compound; space group; functional; V/N [A^3/atom]
Sc2Mn3Al4; I4/mmm; r2SCAN; 16.4
GdPtCu2Zn2; Amm2; r2SCAN+rVV10; 16.0